DFT results

* amorphous HfO2 with 6.7 OH per nm², reaction [C6H5N]H* + Y(MeCp)3 → [C6H5N]Y(MeCp)2* + MeCpH (Y(MeCp)3 = tris(methylcyclopentadienyl)yttrium) at a full inhibitor layer of aniline (bound by aniline + OH* → C6H6N* + H2O; 4.2 per nm²), less one molecule per cell,, 1.19 nm² cell: rev-vdW-DF2//r2SCAN+rVV10 (remark: not checked against measurements; one patch of a glass that a learned potential made) reaction energy (from the separated reactants to the adsorbed products) 0.63 eV